Calculations on Ge2O3Zn (P21/m, monoclinic) with rev-vdW-DF2 yield a directional harmonic mean hole mass ⟨1/mh*⟩⁻¹ of 1.162 m_0.

With PET-MAD-S 1.6 (machine-learned potential), we obtain for CaCuZn2Se4 (I-42m) (-1.2% uniaxial strain along [110]) a strain-induced change in total energy of 0.363 meV per atom and a tension-positive uniaxial stress of -0.385 GPa.

With r²SCAN+D3(BJ), we obtain for Ga2SSe (R3m, rhombohedral) (R3m configuration, 33% heteroatomic pairs) a volume per atom of 23.0 Å3/atom.

Calculations on Al5As4InP2 (P3m1, trigonal) with PET-OMAD-S (machine-learned potential) yield a formation energy per atom of -0.41 eV per atom.

Calculations on HfNiAgAl (F-43m) with HSE12 yield a frequency of the lowest Γ-point optical mode (negative values denote imaginary frequencies) of 130.2 cm^-1.

With HSE, we obtain for Al3As3Ga3PSb2 (Cm, monoclinic) (+1.5% [100] uniaxial strain) a volume per atom of 24.5 Å3/atom.

Calculations on RhSn5U (P4/mmm, tetragonal) with GGA-PBEsol yield a magnetic moment of 0.33 μB per atom.

Measurements on unstrained CuCl (sphalerite, F-43m) find a Debye temperature of 240 K (300 K). Measurements on unstrained CuCl (zincblende, F-43m) find a Poisson's ratio of 0.396 (Hill average from single-crystal stiffnesses, ultrasonic pulse), a longitudinal speed of sound of 3.512 km/s (Hill average from single-crystal stiffnesses, ultrasonic pulse) and a transverse speed of sound of 1.456 km/s (Hill average from single-crystal stiffnesses, ultrasonic pulse). Calculations on CuCl (F-43m) (on the lattice of CuBr) with GGA-PBEsol yield a νH of 0.242, a longitudinal acoustic velocity (polycrystalline average) of 3.414 km/s, a transverse sound velocity vt of the polycrystalline aggregate of 1.992 km/s and a Debye temperature from elastic wave velocities of 234.4 K.

With MEAM (force field), we obtain for MnCo3 (P63/mmc) (+2% biaxial strain in the (0001) plane) a volume per atom of 11.4 Å3/atom.

With HSE, we obtain for rhombohedral BiFeO3 (R3c) a calculated bandgap energy of 3.51 eV.

With HSE, we obtain for La2Au3Al4Ge (P-4m2) a near-Fermi-level density of states (DOS, window half-width ≈ 0.2 eV) of 0.309 states/eV per atom.

With PET-OMat-S (machine-learned potential), we obtain for CdSrPBr (R3m) an elastic modulus C44 of 13.34 GPa, a νH of 0.142, a longitudinal acoustic velocity (polycrystalline average) of 3.302 km/s, a transverse sound velocity vt of the polycrystalline aggregate of 2.134 km/s and a Debye temperature from elastic wave velocities of 221.6 K.

With r²SCAN+rVV10, we obtain for GeSeSnTe (P63mc, hexagonal) a CBM effective mass of 0.31 m_0.

With vdW-DF2, we obtain for La2Mn2O5 (Pbam, orthorhombic) a highest spin moment of any atom of 3.367 μ_B.

Calculations on Pt3S8Sn (P-3m1, trigonal) (same cell size and shape as SnPt3Se8) with HSE06+D3(BJ) yield a calculated minimum direct band gap of 1.533 eV.

Calculations on In7Te (Fm-3m, cubic) (-0.8% [111] uniaxial strain) with r²SCAN (remark: doubtful: the k-mesh, or the interpolation on it, may be too coarse) yield a volume per atom of 27.7 Å3/atom.